Simulation summary

When ScAuTe2 (scandium gold telluride) [R-3m] is calculated with vdW-DF, the enthalpy of formation is -0.58 eV per atom.